formula, symmetry, functional, formation enthalpy [eV atom⁻¹]
CdSc2S4, P-42m, HSE, -1.50